Simulation summary

Formula & Symmetry & System & Method & Remark & Result \\
\hline
chromium(III) sulfide (Cr₂S₃) & R-3 & neutral Cr vacancy (VCr) (site 2 of 3), 30-atom cell & PBE & doubtful: the moment doesn't fit the electron count, so bands are partly filled on this k-mesh & net spin moment of the cell 1.501 μB; largest spin moment on one atom 2.842 μB \\
rutile hafnium oxide & - & neutral Hf vacancy (VHf), 24-atom cell & LAK & - & net spin moment of the cell 4.001 μB; largest spin moment on one atom 0.652 μB \\
Cd₃Zn₂S₃Se₂ & Cm & Sb substitutional on S (SbS) (next to 1 Cd and 3 Zn), 1 in 9 & r2SCAN & - & net spin moment of the cell 1 μB; largest spin moment on one atom 0.245 μB \\
BaSrTi2O6 & Pm & V substituting for Ti (site 2 of 2), 12.5% V & PBEsol & - & net spin moment of the cell 0.999 μB; largest spin moment on one atom 0.720 μB \\
LuAlO3 & Cm & neutral Lu vacancy (7-fold site), 30-atom cell & WC & - & net spin moment of the cell 3 μB; largest spin moment on one atom 0.353 μB \\
In₂AlPAs₂ & Cm & neutral In vacancy (VIn), 30-atom cell & r2SCAN & doubtful: the moment doesn't fit the electron count, so bands are partly filled on this k-mesh & net spin moment of the cell 1.685 μB; largest spin moment on one atom 0.314 μB \\
CuAlSnO₄ & Imma & neutral Cu self-interstitial (Cuᵢ), 28-atom cell & PBE & - & net spin moment of the cell 0.975 μB; largest spin moment on one atom 0.339 μB \\
cotunnite-type calcium hydride & Pnma & neutral H vacancy (VH) (11-fold site), 24-atom cell & PW91 & doubtful & net spin moment of the cell 1 μB; largest spin moment on one atom 0.029 μB \\
hafnium germanate (HfGeO₄) & Cmmm & neutral Hf vacancy (VHf), 24-atom cell & LDA & - & net spin moment of the cell 0.001 μB; largest spin moment on one atom 0.002 μB \\
PbFe2ZrO6 & R3 & Ca substituting for Pb, 1 in 4 & PBE & - & net spin moment of the cell 0.000 μB; largest spin moment on one atom 3.738 μB \\
InGaTe2 & - & Hg substituting for Ga in a sheet, 1 in 9 & PBEsol & doubtful & net spin moment of the cell 0.500 μB; largest spin moment on one atom 0.029 μB \\
In2AlP2Sb & I-4m2 & Pb substituting for In, 1 in 10 & PBE & doubtful & net spin moment of the cell 0.241 μB; largest spin moment on one atom 0.021 μB \\
β-silicon nitride & P6₃/m & neutral N vacancy (VN) (site 1 of 2), 42-atom cell & optB88-vdW & - & net spin moment of the cell 1 μB; largest spin moment on one atom 0.203 μB \\
ordered W₀.₅Mo₀.₅Se₂ & P-6m2 & Sb substitutional on W (SbW), 1 in 4 & r2SCAN+D3(BJ) & - & net spin moment of the cell 1 μB; largest spin moment on one atom 0.238 μB \\
In₃N₂As & P6₃mc & Si substitutional on As (SiAs), 16.7% Si & PBE+D3(BJ) & doubtful & net spin moment of the cell 0.000 μB; largest spin moment on one atom 0.000 μB \\
Al2AsPO8 & I-4 & neutral Al vacancy, 24-atom cell & RPBE & - & net spin moment of the cell 3 μB; largest spin moment on one atom 0.451 μB \\
ordered Si₀.₅Ge₀.₅ & Imm2 & neutral Si vacancy (VSi) (site 4 of 5), 50-atom cell & PBEsol & doubtful & net spin moment of the cell 0.251 μB; largest spin moment on one atom 0.027 μB \\
vysotskite (palladium sulfide) & P4₂/m & As substitutional on S (AsS), 1 in 16 & PBE & doubtful: the moment doesn't fit the electron count, so bands are partly filled on this k-mesh & net spin moment of the cell 0.568 μB; largest spin moment on one atom 0.117 μB \\
NaZnAs & P4/nmm & neutral antisite As on the Zn sublattice (AsZn), under +2.25% of biaxial strain in the (001) plane, 24-atom cell & PBEsol & doubtful: the moment doesn't fit the electron count, so bands are partly filled on this k-mesh & net spin moment of the cell 0.629 μB; largest spin moment on one atom 0.125 μB \\
4H-cadmium iodide & P6₃mc & Se substitutional on I (SeI) (site 1 of 2), 1 in 16 & HSE06 & doubtful & net spin moment of the cell 1 μB \\
Ba₂ZrTiO₆ & Fm-3m & neutral Ti vacancy (VTi), 40-atom cell & r2SCAN & doubtful: the moment doesn't fit the electron count, so bands are partly filled on this k-mesh & net spin moment of the cell 3.334 μB; largest spin moment on one atom 0.436 μB \\
ordered In₀.₅Al₁.₅O₃ & R3 & neutral Al vacancy (VAl) (site 2 of 3), 40-atom cell & SCAN & - & net spin moment of the cell 3 μB; largest spin moment on one atom 0.551 μB \\
demicheleite-(Cl) (bismuth sulfochloride) & - & neutral Cl vacancy (VCl), 24-atom cell & LDA & doubtful & net spin moment of the cell 0.203 μB; largest spin moment on one atom 0.043 μB \\
Ge₂SiN₄ & R3m & Al substitutional on Ge (AlGe) (4-fold site), 1 in 8 & LDA & doubtful: the moment doesn't fit the electron count, so bands are partly filled on this k-mesh & net spin moment of the cell 0.809 μB; largest spin moment on one atom 0.081 μB \\